one Mo atom on free-standing monolayer 1H-MoS2 with Re in place of one Mo
functional: rev-vdW-DF2 on r2SCAN+rVV10 geometries
remark: not checked against measurements; assumes that the spin changes freely; a lower state that displaces an atom of the sheet isn't counted
activation energy for penetration of the sheet from its lowest-energy site: 2.53 eV

one Ir atom on free-standing monolayer 1H-MoTe2 with one Mo vacancy
functional: rev-vdW-DF2 on r2SCAN+rVV10 geometries
remark: not checked against measurements; leaving the opening costs more
activation energy for penetration of the sheet from its lowest-energy site: 4.46 eV

one W atom on free-standing monolayer 1H-MoSe2 with O in place of one Se of the upper face
functional: HSE06+rVV10 on r2SCAN+rVV10 geometries
remark: not checked against measurements; the top is a crossing of two electronic states; a lower state that displaces an atom of the sheet isn't counted
activation energy for penetration of the sheet from its lowest-energy site: 2.92 eV

one Re atom on defect-free freestanding single-layer 1H-WS2
functional: r2SCAN+rVV10
remark: not checked against measurements; assumes that the spin changes freely; a lower state that displaces an atom of the sheet isn't counted
activation energy for penetration of the sheet from its lowest-energy site: 2.33 eV

single Hf adatom on freestanding graphene with a divacancy passivated by 4 H atoms, one per edge atom
functional: RPBE on r2SCAN+rVV10 geometries
remark: not checked against measurements; leaving the opening costs more; a lower state that displaces an atom of the sheet isn't counted
activation energy for penetration of the sheet from its lowest-energy site: 1.51 eV

one Au atom on free-standing monolayer 1H-WSe2 with one W vacancy
functional: r2SCAN+rVV10
remark: not checked against measurements; leaving the opening costs more
activation energy for penetration of the sheet from its lowest-energy site: 0.25 eV

one Ta atom on free-standing monolayer 1H-WSe2 with O in place of one Se of the upper face
functional: r2SCAN+rVV10
remark: not checked against measurements; the highest hop lies on one face, not in the crossing; assumes that the spin changes freely; a lower state that displaces an atom of the sheet isn't counted
activation energy for penetration of the sheet from its lowest-energy site: 2.47 eV

one Al atom on free-standing graphene with a divacancy whose 4 rim atoms are replaced by O
functional: HSE06+rVV10 on r2SCAN+rVV10 geometries
remark: not checked against measurements
activation energy for penetration of the sheet from its lowest-energy site: 1.56 eV

one palladium atom on free-standing monolayer 1H-MoTe2 with one molybdenum vacancy
functional: RPBE on r2SCAN+rVV10 geometries
remark: not checked against measurements; leaving the opening costs more
activation energy for penetration of the sheet from its lowest-energy site: 2.31 eV

isolated Co atom on a suspended pristine InSe monolayer
functional: r2SCAN+rVV10
remark: not checked against measurements
activation energy for penetration of the sheet from its lowest-energy site: 1.25 eV

one Hf atom on defect-free freestanding single-layer 1H-MoS2
functional: RPBE on r2SCAN+rVV10 geometries
remark: not checked against measurements; assumes that the spin changes freely; a lower state that displaces an atom of the sheet isn't counted
activation energy for penetration of the sheet from its lowest-energy site: 2.85 eV

one Ir atom on free-standing pristine monolayer 1H-MoS2, at 4% biaxial tension
functional: RPBE on r2SCAN+rVV10 geometries
remark: not checked against measurements
activation energy for penetration of the sheet from its lowest-energy site: 1.31 eV